Simulation summary

compound  system  functional  remark  result
a single Ir adatom on Ir(111) with Mo in a quarter of its top layer  -  transition-state theory on PBEsol with r2SCAN+rVV10's prefactor  not checked against measurements; the added element's arrangement is assumed  rate per path of hopping in the easiest direction (25 °C) 0.0066 s⁻¹; rate per path of hopping in the easiest direction (100 °C) 5.7 s⁻¹; rate per path of hopping in the easiest direction (250 °C) 13000 s⁻¹; rate per path of hopping in the easiest direction (400 °C) 900000 s⁻¹
gas-phase reaction VEt4 + NH3 → VEt3(NH2) + C2H6  -  ωB97M-V//PBE0-D3(BJ)  not checked against measurements; the barrier from the reactants' complex may be much higher  activation enthalpy at 298 K (one step, from separated reactants) 74.4 kJ/mol; Gibbs energy of activation at 298 K and 1 bar (one step, from separated reactants) 124 kJ/mol; Gibbs energy of activation at 500 K and 1 bar (one step, from separated reactants) 157 kJ/mol; Gibbs energy of activation at 700 K and 1 bar (one step, from separated reactants) 188 kJ/mol
elementary step AlH$_2$(CH$_3$)* → AlH$_2$* + CH$_3$* on IrAl(110) with mixed Al/Ir termination  -  optB88-vdW//rev-vdW-DF2  this method puts whole depositions too far uphill; a bond is so stretched that an adsorbate may be little more than its pieces  reaction energy (each species adsorbed separately) 0.67 eV
amorphous InGaZnO4 of low density (4.75 g/cm³)  Zn atom (neighbours O at 1.88, 1.89, 1.96 and 2.26 Å; nearest metal Ga at 2.83 Å; 3.77 Å from the defect) at interstitial H (charge +1; as a hydroxyl; nearest metals Ga at 2.2 Å, Zn at 2.3 Å, Zn at 2.4 Å, In at 3.1 Å and Ga at 3.1 Å)  HSE06 ΔSCF on r2SCAN geometries  not checked against measurements; a learned potential made the glass; includes a lasting rearrangement of the glass; without the cell's charged background, about 0.2 eV higher per unit of positive charge  core-level Zn 2p binding-energy shift (relative to its element's mean in the defect-free film) 0.41 eV
*CH$_3$F → *CH$_3$ + *F on the Al/Rh-terminated RhAl(110) facet  -  optB88-vdW//rev-vdW-DF2  not checked against measurements  reaction energy (each species adsorbed separately) -1.15 eV
gas-phase reaction Se(vinyl)Cl → SeCl + vinyl  -  ωB97M(2)//PBE0-D3(BJ)  not checked against measurements  bond dissociation enthalpy at 298 K 305.4 kJ/mol
Si(100)-(2×1) slab with one NH$_2$ at the same end of every dimer in a row and one H at the opposite end  O atom (in Cl2MoO; bonded to Mo) of reacted MoO2Cl2 (split into Cl2MoO (on N) and O (on Si)), coverage 0.85 per nm²  r2SCAN+rVV10  other products may be lower  bond length O-Mo 1.65 Å; height above the adsorbate-free surface's top heavy atom 2.0 Å
InP(001)-(2×2):H  reaction Si2H6(g) + H* → SiH3* + SiH4(g) (exchange with a surface group; the molecule's Si atom bonds to the surface group's H atom, and the rest of the molecule stays on the surface) at a surface P atom, one H on each dimer, 1.39 nm² cell  rev-vdW-DF2//r2SCAN+rVV10  not checked against measurements  activation barrier (from the adsorbed state) 1.73 eV; transition-state energy (relative to the separated reactants) 1.25 eV; reverse barrier (from the adsorbed products) 1.42 eV; overall barrier (largest rise from any state to a later one, desorption included) 1.73 eV